Computed values

Formula & Space group & System & Functional & Remark & E$_{f}$ [eV atom⁻¹] \\
\hline
Rh2ZnGe & P4/mmm & - & PBEsol & - & -0.50 \\
marrite (AgPbAsS$_{3}$) & - & - & PET-MAD-S 1.6 (machine-learned potential) & - & -0.37 \\
In2PAs & Pmc21 & - & optB86b-vdW & doubtful: it includes the strain energy of another functional's geometry & -0.17 \\
In$_{6}$Ga$_{4}$As$_{3}$P$_{5}$Sb$_{2}$ & Cm & - & SevenNet-l3i5+D3(BJ) (machine-learned potential) & - & -0.16 \\
La$_{3}$Bi$_{2}$S & P-3m1 & - & SCAN+rVV10 & doubtful: it includes the strain energy of another functional's geometry & -1.62 \\
Ge$_{4}$Se$_{3}$Te & P2$_{1}$/m & 2D sheet, 1-layer-thick film & r²SCAN+rVV10 & - & -0.03 \\
SrCaNi$_{4}$F$_{12}$ & C2/m & - & PBEsol & - & -2.38 \\
Sc$_{5}$Co$_{2}$ & C2/c & - & PET-OMat-S (machine-learned potential) & - & -0.25 \\
AuBiAs & P2$_{1}$3 & - & r²SCAN & - & 0.00 \\
Hf2Ir2CoNiAl2 & P-4m2 & - & HSE06 & - & -0.95 \\
NbW$_{4}$S$_{8}$Se$_{2}$ & Cm & 2D sheet, 1-layer-thick film & r²SCAN+rVV10 & - & -0.90 \\
KClF$_{6}$ & R-3 & - & PBEsol & - & -1.29 \\
Sc4AlInSi4 & P4/m & - & LDA & - & -0.76 \\
RhPCl$_{2}$ & P3m1 & 2D sheet, 1-layer-thick film & r²SCAN+rVV10 & - & -0.93 \\
MgLa$_{2}$Y & P4mm & - & PBEsol & - & -0.04 \\
V$_{2}$WMo$_{2}$ & R-3m & - & r²SCAN & - & -0.12 \\